{"compound": "MgCd2SeTe2", "space_group": "P3m1", "system": "-2.4% uniaxial strain along [1-100], other dimensions held", "method": "DFT-PBEsol", "remark": "doubtful", "shortest distance from Se to its first shell of neighbours [Å]": 2.618}
{"compound": "ZrSSe", "space_group": "C2/m, no. 12", "method": "PBE+D3(BJ)", "shortest distance from Se to its first shell of neighbours [Å]": 2.677, "longest distance from Se to its first shell of neighbours [Å]": 2.698}
{"compound": "Pb6S5Se", "space_group": "C2/m", "method": "DFT-PBEsol", "shortest distance from Se to its first shell of neighbours [Å]": 2.964, "longest distance from Se to its first shell of neighbours [Å]": 3.023}
{"compound": "SnHgSeTe", "space_group": "Pmm2, no. 25", "system": "+3% strain applied along the [010] axis", "method": "DFT-r2SCAN", "remark": "doubtful", "shortest distance from Se to its first shell of neighbours [Å]": 2.725}
{"compound": "Sn₂SSe₃", "space_group": "P2/m, no. 10", "method": "PBE+D3(BJ)", "shortest distance from Se to its first shell of neighbours [Å]": 2.713, "longest distance from Se to its first shell of neighbours [Å]": 2.722}
{"compound": "Cd2Sn4S3Se3", "space_group": "P2/m", "method": "DFT-PBEsol", "shortest distance from Se to its first shell of neighbours [Å]": 2.741, "longest distance from Se to its first shell of neighbours [Å]": 2.983}
{"compound": "Pb₂SiSe₄", "space_group": "P2₁/c, no. 14", "method": "DFT-r2SCAN", "shortest distance from Se to its first shell of neighbours [Å]": 2.272, "longest distance from Se to its first shell of neighbours [Å]": 2.289}
{"compound": "ZrPdSe4", "space_group": "P2/m", "method": "rev-vdW-DF2", "shortest distance from Se to its first shell of neighbours [Å]": 2.557, "longest distance from Se to its first shell of neighbours [Å]": 2.697}
{"compound": "Pb₅SnS₄Se₂", "space_group": "P1, no. 1", "system": "ε_biax = -0.5% in the (001) plane", "method": "DFT-PBEsol", "remark": "doubtful: the k-mesh, or the interpolation on it, may be too coarse", "shortest distance from Se to its first shell of neighbours [Å]": 2.975, "longest distance from Se to its first shell of neighbours [Å]": 3.021}
{"compound": "Nb₂Mo₂Se₅S", "space_group": "Pm, no. 6", "method": "DFT-PBE", "shortest distance from Se to its first shell of neighbours [Å]": 2.450, "longest distance from Se to its first shell of neighbours [Å]": 3.007}
{"compound": "Se3Cl2", "space_group": "P21/c", "method": "r2SCAN+D3(BJ)", "shortest distance from Se to its first shell of neighbours [Å]": 2.222, "longest distance from Se to its first shell of neighbours [Å]": 2.516}
{"compound": "Mo₂SSe₃", "space_group": "P2/m, no. 10", "method": "r2SCAN+D3(BJ)", "shortest distance from Se to its first shell of neighbours [Å]": 2.519, "longest distance from Se to its first shell of neighbours [Å]": 2.534}
{"compound": "SeS₂", "space_group": "C2, no. 5", "method": "PBE+D3(BJ)", "shortest distance from Se to its first shell of neighbours [Å]": 2.273, "longest distance from Se to its first shell of neighbours [Å]": 2.416}
{"compound": "Ge₂SSe₃", "space_group": "C2, no. 5", "method": "DFT-r2SCAN", "shortest distance from Se to its first shell of neighbours [Å]": 2.364, "longest distance from Se to its first shell of neighbours [Å]": 2.371}
{"compound": "MoTiSe₃Te", "space_group": "P2₁/m, no. 11", "method": "rev-vdW-DF2", "shortest distance from Se to its first shell of neighbours [Å]": 2.517, "longest distance from Se to its first shell of neighbours [Å]": 2.578}
{"compound": "Cd4S3Se", "space_group": "C2/m", "method": "DFT-r2SCAN", "shortest distance from Se to its first shell of neighbours [Å]": 2.802, "longest distance from Se to its first shell of neighbours [Å]": 2.814}